First-principles data

DFT (r2SCAN) run on AlC4Ti8 (space group I4/m), neutral titanium-site vacancy (site 1 of 2), pure-element reservoirs, 26-atom supercell finished: E_f = 4.47 eV
hybrid DFT (HSE06) run on Cd3S2Te (space group Cm), neutral tellurium-site vacancy (site 2 of 2), supercell of 36 atoms finished: mean radial displacement of the defect's first coordination shell (positive outward) = -0.110 Å, largest atomic shift in the host crystal = 0.783 Å
DFT (PBEsol) run on InMgPdZr (space group F-43m) finished: near-Fermi-level density of states (DOS, window half-width ≈ 0.4 eV) = 0.414 states/eV per atom
PET-OMat-S (machine-learned potential) run on Co2SnU2 (space group P4/mbm) finished: V/N = 18.3 Å³/atom
r²SCAN+rVV10 run on F5Fr2OV(100) surface (space group I4mm), d_slab = 12.7 Å finished: EA = 4.56 eV
hybrid DFT (HSE06) run on Ti4Ru (space group R-3m) (remark: doubtful: it includes the strain energy of another functional's geometry) finished: E_form = -0.41 eV per atom
DFT (r2SCAN) run on Ir2Se3TeZr12 (space group P-6) finished: V/N = 20.5 Å³/atom
hybrid DFT (HSE06) run on Nb3Rh (space group Pm-3n), lithium replacing niobium, 1 out of 24 finished: near-Fermi-level density of states (DOS, window half-width ≈ 0.4 eV) = 0.519 states/eV per atom